Calculated properties

r2SCAN+SOC run on PtIn₆Ge₂O₉ [Fm3̄m], conduction-band electrons finished: thermoelectric power at room temperature and a carrier density of 1e+18 cm⁻³ = -352 μV/K, thermoelectric power at room temperature and a carrier density of 1e+19 cm⁻³ = -204 μV/K, thermoelectric power at room temperature and a carrier density of 1e+20 cm⁻³ = -95 μV/K, thermoelectric power at room temperature and a carrier density of 1e+21 cm⁻³ = -26 μV/K
r2SCAN run on Nd3WO6(BO3) [P63], at 600 K finished: cubic anharmonicity of the forces at classical thermal amplitudes as a percentage of the harmonic term = 20, percent 4-phonon contribution to τ⁻¹ of heat-carrying phonons = 13, 100 × κC/(κP + κC) = 36
HSE06+SOC run on BaCaGe [Pnma] finished: 600 K thermoelectric power (TEP) without doping = -343 μV/K, 900 K thermoelectric power (TEP) without doping = -250 μV/K
r2SCAN run on Al2(SeO3)3 [P63/m] finished: phonon cutoff frequency = 995 1/cm, highest LO phonon frequency at Γ = 995 1/cm, average phonon frequency = 420 1/cm, TD derived from the average phonon frequency = 806 K, largest frequency gap in the phonon band structure = 59 1/cm, zero-point vibrational energy (ZPVE) = 78.1 meV atom⁻¹
r2SCAN run on Mg2In [P-62m] finished: 1D u_rms(Mg) at 0 K = 0.066 Å, 1D u_rms(In) at 0 K = 0.045 Å
r2SCAN+SOC run on strontium hypophosphite [C2/c], conduction-band electrons finished: thermoelectric power at 600 K and a carrier density of 1e+18 cm⁻³ = -728 μV/K, thermoelectric power at 600 K and a carrier density of 1e+19 cm⁻³ = -530 μV/K, thermoelectric power at 600 K and a carrier density of 1e+20 cm⁻³ = -333 μV/K, thermoelectric power at 600 K and a carrier density of 1e+21 cm⁻³ = -151 μV/K
r2SCAN run on Mg₂ScSbO₆ [R3] finished: elastic tensor component C11 = 310 GPa, elastic tensor component C12 = 119 GPa, elastic tensor component C13 = 103 GPa, elastic tensor component C33 = 285 GPa, elastic tensor component C44 = 103 GPa, elastic tensor component C14 = 3.2 GPa
r2SCAN run on BaAl4O7 [Pnma] finished: pressure dependence ∂νi/∂P of the highest-frequency vibration = 5.1 cm-1/GPa, Grüneisen constant of the highest-frequency vibration = 0.20, volumetric elastic modulus = 38 GPa
HSE06+SOC run on YInSe₂ [R3̄m], holes finished: thermoelectric power at 900 K and a carrier density of 1e+18 cm⁻³ = 455 μV/K, thermoelectric power at 900 K and a carrier density of 1e+19 cm⁻³ = 265 μV/K, thermoelectric power at 900 K and a carrier density of 1e+20 cm⁻³ = 105 μV/K
r2SCAN run on Ba2WMoO8 [I-4] finished: 1D u_rms(Ba) at 298 K = 0.097 Å, 1D u_rms(W) at 298 K = 0.091 Å, 1D u_rms(Mo) at 298 K = 0.092 Å, 1D u_rms(O) at 298 K = 0.122 Å
r2SCAN run on ZnMnAl₄Se₈ [C2] finished: heat capacity per unit mass at constant volume and 298 K = 0.370 J g⁻¹ K⁻¹
HSE06+SOC run on CuMg₂GaSe₄ [I4̄2m], conduction-band electrons finished: thermoelectric power at 900 K and a carrier density of 1e+18 cm⁻³ = -420 μV/K, thermoelectric power at 900 K and a carrier density of 1e+19 cm⁻³ = -231 μV/K, thermoelectric power at 900 K and a carrier density of 1e+20 cm⁻³ = -96 μV/K
r2SCAN run on Na₂PdO₃ [C2/m], at 300 kelvin finished: phonon frequency below which 50% of the heat is carried for a grain size of 100 nm = 110 1/cm, phonon frequency below which 90% of the heat is carried for a grain size of 100 nm = 242 1/cm
r2SCAN run on BaSrLaBiO₆ [P1̄] finished: ωLO,max = 617 1/cm
r2SCAN run on lutetium mononitride [Fm3̄m] finished: average phonon frequency of the Lu atoms = 139 1/cm, average phonon frequency of the N atoms = 445 1/cm
r2SCAN+rVV10 run on CuPt-ordered In₂AsP [R3m] finished: pressure dependence ∂νi/∂P of the highest-frequency vibration = 6.1 cm-1/GPa, Grüneisen constant of the highest-frequency vibration = 1.29, minimum mode Grüneisen parameter γ_min (ω ≥ 50 cm-1) = 0.8, volumetric elastic modulus = 65 GPa